Compound	Functional	Remark	Static dielectric constant	lab value
magnesium oxide (MgO)	PBE	doubtful	11	static permittivity 9.65 (periclase, at 1 MHz)